crystal	space group	theory	computed minimum direct band gap [eV]
rhombohedral LiPC<sub>2</sub>O<sub>6</sub>	R32	LDA	2.689